Task: estimate the PBEsol result for MgSc2SiSe6 (No. 148).
Answer: volume 22.1 Å³ per atom

Task: estimate the PBEsol result for CuMnPO5 (No. 2).
Answer: net spin moment 0.12 μB/atom

Q: What does r2SCAN give for delafossite PtCoO2 (ε_[1-100] = -3%, uniaxial)?
A: The D(E) averaged from about 0.2 eV below to about 0.2 eV above EF is 0.123 states/eV per atom, the elastic strain energy is 8.698 meV/atom and the applied uniaxial stress (σ > 0 for tension) is -9.396 GPa.

Q: What does HSE06 give for Co3Al4 (No. 139) (under biaxial strain of -0.75% in the (001) plane)?
A: The calculated energy band gap is 0.00 eV.

Task: estimate the PBEsol result for Cd2SnS3 (No. 71).
Answer: ΔHf -0.52 eV atom⁻¹

Task: estimate the PBEsol result for TaZnAl2 (No. 139).
Answer: ΔHf -0.19 eV atom⁻¹

Q: What does PBEsol give for MnCo4Pt (No. 10)?
A: The ΔHf is 0.02 eV atom⁻¹.

Q: What does WC give for Ti3Nb3Pb2 (No. 155) (fixed Ti3Nb3Pt2 cell)?
A: The D(E) averaged from about 0.2 eV below to about 0.2 eV above EF is 1.436 states/eV per atom.